Simulation summary

rSCAN predicts that RuSi [P-6m2] has an electronic density of states near the Fermi level (within about 0.2 eV) of 0.580 states/eV per atom and an average Fermi velocity of 6.480 10⁵ m/s. DFT-LDA predicts that CuInO2 [P4mm] has an electronic density of states near the Fermi level (within about 0.2 eV) of 0.367 states/eV per atom and an average Fermi velocity of 4.891 10⁵ m/s. r2SCAN+SOC gives an atomically thin sheet of WSn3S7Se an electronic density of states near the Fermi level (within about 0.2 eV) of 0.332 states/eV per atom and an in-plane ⟨Y2D⟩ of 67.07 N/m. DFT (PBEsol) gives LiCa2Mg [Fm-3m] (-1.5% biaxial strain in the (001) plane, other dimensions held) an electronic density of states near the Fermi level (within about 0.2 eV) of 1.091 states/eV per atom and an average Fermi velocity of 4.323 10⁵ m/s. r2SCAN meta-GGA predicts that θ-TaN [P-6m2] has an electronic density of states near the Fermi level (within about 0.2 eV) of 0.029 states/eV per atom. DFT-LDA gives Ga2NP [P-6m2] (in the unit cell of Al2NP) an electronic density of states near the Fermi level (within about 0.2 eV) of 0.047 states/eV per atom. DFT (PBE) gives WCo7 [Pmm2] an electronic density of states near the Fermi level (within about 0.2 eV) of 1.055 states/eV per atom, a DOS spin polarization near EF of -35.41 % and a maximum spin magnetic moment on a single atom of 1.646 Bohr magnetons. r2SCAN+D3(BJ) predicts that VPtSSe3 [P3m1] has an electronic density of states near the Fermi level (within about 0.2 eV) of 0.447 states/eV per atom, a DOS spin polarization near EF of 74.08 % and a maximum spin magnetic moment on a single atom of 1.444 Bohr magnetons. DFT (PBE) gives ordered In0.2Ga0.8As0.2Sb0.8 [R3m] ((11-20)-plane biaxial strain: -0.5%) an electronic density of states near the Fermi level (within about 0.2 eV) of 0.048 states/eV per atom, a strain-induced change in total energy of 0.505 meV/atom and an avg. in-plane stress (+ = tension) of -0.478 GPa. DFT (PBE) predicts that WC-type MoC has an electronic density of states near the Fermi level (within about 0.2 eV) of 0.207 states/eV per atom and an average Fermi velocity of 5.777 10⁵ m/s. WC gives B2 AuZn an electronic density of states near the Fermi level (within about 0.2 eV) of 0.235 states/eV per atom. DFT (PBE) predicts that TiC [Fm-3m] (in the unit cell of VC) has an electronic density of states near the Fermi level (within about 0.2 eV) of 0.137 states/eV per atom, a shear modulus (VRH average) of 238.6 GPa, an isotropic Young's modulus in the Voigt–Reuss–Hill (VRH) scheme of 597.8 GPa, a single-crystal elastic constant C11 of 845.6 GPa, a single-crystal elastic constant C12 of 182.2 GPa and a single-crystal elastic constant C44 of 190.9 GPa. Experiment gives unstrained TiC (Fm-3m) a shear modulus of 188.51 GPa, a Young's modulus of 440 GPa, a C11 of 513 GPa (single crystal, 298 K) and a C12 of 110 GPa (single crystal). Experiment gives unstrained TiC (NaCl structure, Fm-3m) a C44 of 175 GPa.